Sr2Pd4GeBi3 (P-4m2, tetragonal), neutral Pd antisite on the Bi site (4-fold site), 30-atom supercell, elemental reference states / AM05 (remark: doubtful: it includes the strain energy of another functional's geometry) / defect formation enthalpy ΔH_f 0.8 eV
Ba3SiO (Imma), neutral O vacancy, 30-atom cell, from the pure elements / SevenNet-0+D3(BJ) (machine-learned potential) / defect formation enthalpy ΔH_f 5.6 eV